AlBP$_{2}$ [Amm2, #38] by HSE06@PBE -> calculated band-gap energy 1.09 eV
Zn$_{2}$HfSnO$_{6}$ (zinc hafnium tin oxide) [R3, #146] by optB88-vdW -> calculated band-gap energy 2.77 eV
Zn3In [Pm-3m] by WC -> calculated band-gap energy 0.00 eV
SnCd$_{3}$Zn$_{4}$O$_{8}$ (tin cadmium zinc oxide) [Cm, #8] by PBEsol -> calculated band-gap energy 0.67 eV
intermetallic Mo$_{2}$Ru$_{3}$Co [Cm, #8], uniaxial strain ε = +2.4% along [010] by PBE -> calculated band-gap energy 0.00 eV
Ga2SeS [P3m1], P3m1 order with 0% unlike pairs by PBE0@PBE -> calculated band-gap energy 2.55 eV
ordered Ge$_{0.375}$Si$_{0.625}$ [Cmm2, #35], under uniaxial strain of +1.6% in the [010] direction, other dimensions fixed by GW (G0W0 from PBEsol) -> calculated band-gap energy 0.74 eV
Sn$_{3}$SeTe$_{2}$ [C2/m, #12], under uniaxial strain of +1.6% in the [010] direction, other dimensions fixed by mBJ (remark: doubtful: the gap is so narrow that the bands may be crossed or inverted) -> calculated band-gap energy 0.12 eV
wurtzite AlN [P63mc], +1.6% uniaxial strain along [0001] by GW (G0W0 from PBE) -> calculated band-gap energy 5.51 eV [measured: unstrained AlN (wurtzite, P63mc): band gap 6.2 eV (298 K)]
intermetallic NiCuAl$_{2}$ [R3m, #160], at the lattice parameters of NiAgAl$_{2}$ by PBE -> calculated band-gap energy 0.00 eV
Mg3B2O6 [Pnnm], -3% biaxial strain in the (010) plane by PBEsol -> calculated band-gap energy 5.45 eV
1T-SnSe2 [P-3m1] by optB88-vdW -> calculated band-gap energy 0.27 eV [measured: band gap 1.02 eV]
ZrGe2SiO8 [Imm2] by HSE06@PBE -> calculated band-gap energy 4.34 eV
SrCa3F8 [Pm-3m], +3% uniaxial strain along [111], other dimensions held by HSE06@PBE -> calculated band-gap energy 9.15 eV
CsSnClI$_{2}$ [P4/mmm, #123], at 1 GPa by GW (G0W0 from PBE) -> calculated band-gap energy 0.77 eV
Sc$_{2}$InN$_{3}$ (scandium indium nitride) [P4/mmm, #123], uniaxial strain ε = +3% along [001] by HSEsol (remark: doubtful: the step to a band edge, which was taken from another method's bands, may not hold here) -> calculated band-gap energy 1.18 eV
TiWC (titanium tungsten carbide) [P3m1, #156] by TPSS -> calculated band-gap energy 0.00 eV
Al2PBi [R3m] by PBE -> calculated band-gap energy 0.00 eV
TlGaPAs [Pmm2, #25], at the lattice parameters of InGaPAs by PBEsol -> calculated band-gap energy 0.00 eV
W3MoS4Se4 [P3m1] by PBE+D3(BJ) -> calculated band-gap energy 0.70 eV
CdSnO$_{2}$ (cadmium tin oxide) [P4mm, #99], at 1.5 GPa by HSE06@PBE (remark: doubtful: the step to a band edge, which was taken from another method's bands, may not hold here) -> calculated band-gap energy 0.94 eV
MoSnS2Se2, sheet, on the lattice of ZrSnS2Se2 by LDA -> calculated band-gap energy 0.00 eV
wurtzite aluminum phosphide, uniaxial strain ε = -1% along [1-100] by GW (G0W0 from PBE) -> calculated band-gap energy 2.62 eV [measured: unstrained AlP (sphalerite, F-43m): band gap 2.5 eV (298 K)]
α-quartz germanium dioxide [P3$_{2}$21, #154], +3% (0001) biaxial strain by HSE06@PBE -> calculated band-gap energy 5.19 eV [measured: unstrained GeO2 (hexagonal, quartz type, P3121): band gap 6.6 eV]
CsTlIBr [P4/mmm, #123] by GW (G0W0 from LDA) -> calculated band-gap energy 4.39 eV
Y$_{5}$InN$_{6}$ (yttrium indium nitride) [C2/m, #12] by LDA -> calculated band-gap energy 0.73 eV
Fe$_{3}$Co$_{3}$Mg$_{2}$C$_{2}$ (iron cobalt magnesium carbide) [P4mm, #99] by LDA -> calculated band-gap energy 0.00 eV
InSbTe$_{3}$, two-dimensional crystal, under an in-plane biaxial strain of -0.75% by PBEsol+D3+SOC -> calculated band-gap energy 0.17 eV
sodium hexafluorobismuthate (NaBiF₆) [Fm3̄m, #225], with the lattice vectors of NaSbF₆ by LDA -> calculated band-gap energy 3.44 eV
GaS₂Se₂Ta [Pm] by HSEsol -> calculated band-gap energy 0.48 eV
SnGeSi$_{4}$ [Imm2, #44], -2.25% (001) biaxial strain by SCAN -> calculated band-gap energy 0.39 eV
intermetallic FePt$_{2}$Ni [P4/mmm, #123], sheared by +1.5% between the [100] and [001] axes by optB86b-vdW -> calculated band-gap energy 0.00 eV